Sn2NiAu (space group P3m1) / PBEsol / average DOS within approximately ±0.4 eV of the Fermi level 0.418 states/eV per atom